## MnAlSi (P4/nmm), (001) surface, 5.7 Å film
v2-sregTM results
density of states within about 0.2 eV of the Fermi level: 0.476 states/eV per atom
spin polarisation near the Fermi level: 21.38 %
largest spin moment on one atom: 1.826 μB

## (001) CsAlSe2 surface (C2/c), slab thickness = 5.5 Å
GGA-PBEsol results
ionization potential: 4.75 eV

## (001) NiBi2O6 surface (P42/mnm), slab thickness = 14.7 Å
SOGGA results
magnetic moment: 0.07 μB/atom

## CoNiSi (Pnma), Cr substitutional on Si (Cr_Si), 1 out of 8
GGA-PBEsol results
lattice constant a: 4.868 Å
lattice constant b: 3.657 Å
lattice constant c: 7.041 Å
mean distance from the doped site to its 10 nearest neighbours: 2.394 Å
change in volume per atom: 0.017 %